rhombohedral CuAl(10-10) [R-3m, No. 166], 4.0 Å thick / PBEsol (remark: doubtful: it includes the strain energy of another functional's geometry) / surface energy γ: 1.53 J/m2
trigonal GST124(10-11), 7.5 Å thick / MACE-MPA-0 (machine-learned potential) / surface energy γ: 0.16 J/m2
MnP-type platinum silicide(001), 5.9 Å thick / optB88-vdW (remark: doubtful: it includes the strain energy of another functional's geometry) / surface energy γ: 1.60 J/m2
monoclinic Sn2Si3C2Ge3(010) [Cm, No. 8], 3.8 Å thick / PBE / surface energy γ: 0.62 J/m2
monoclinic Ni4Pd(100) [C2/m, No. 12], 7.2 Å thick / PBEsol / surface energy γ: 2.27 J/m2
orthorhombic NbTa2CN2(010) [Amm2, No. 38], 9.2 Å thick / r2SCAN / surface energy γ: 3.37 J/m2
trigonal ordered InP0.5As0.5(11-20) [P3m1, No. 156], 8.4 Å thick / BLYP (remark: doubtful: it includes the strain energy of another functional's geometry) / surface energy γ: 0.30 J/m2
FePt2Ni [P4/mmm], (110) surface, 3.8 Å film / PBE / surface energy γ: 2.04 J/m2